Within HSE06, monoclinic Ge₃Sb₂SeS₂Te₃ [Cm] (remark: doubtful: it includes the strain energy of another functional's geometry) is found to have an energy of mixing ΔE_mix (reference states: Ge₃Sb₂Se₃Te₃ and Ge₃Sb₂S₃Te₃, both in space group Cm) of -3.108 meV/atom.

Within HSE06, monoclinic Ge₃Sb₂Se₂STe₃ [Cm] (remark: doubtful: it includes the strain energy of another functional's geometry) is found to have an energy of mixing ΔE_mix (reference states: Ge₃Sb₂Se₃Te₃ and Ge₃Sb₂S₃Te₃, both in space group Cm) of 7.905 meV/atom.